Compound & Space group & System & Theory & Calculated band gap [eV] & experiment \\
\hline
monoclinic Ba$_4$RhP & C2/m, no. 12 & biaxially strained by +1.6% in the (001) plane & HSE06 & 0.00 & - \\
orthorhombic RhSbS & Pmn2$_1$, no. 31 & - & HSE06 & 0.59 & - \\
rhombohedral Ga$_2$S$_2$Te & R$\bar{3}$m, no. 166 & biaxially strained by -2% in the (0001) plane & LDA & 0.00 & - \\
B7N3P3As & Imm2 & at 4 GPa & optB86b-vdW & 0.30 & - \\
ScInCS & P2/m & +0.5% uniaxial strain along [001] & PBEsol & 0.00 & - \\
cubic InN & - & - & HSEsol & 0.55 & band gap 0.61 eV (zincblende, direct) \\
tetragonal LiAgCrO$_4$ & I$\bar{4}$, no. 82 & - & vdW-DF-C09 & 1.90 & - \\
rhombohedral TlSnBi & R3m, no. 160 & - & OFR2 & 0.00 & - \\
trigonal SrRuTeO$_6$ & P312, no. 149 & biaxially strained by -1.5% in the (0001) plane & LDA & 0.00 & - \\
monoclinic CCl$_3$F$_3$Ge & C2/m, no. 12 & lattice parameters set to CCl$_3$F$_3$Si values & HSE06+D3 & 6.41 & - \\
Pd6NiAl & P4/mmm & - & PBEsol & 0.00 & - \\
scheelite ZrGeO$_4$ & - & - & HSE06 & 5.85 & - \\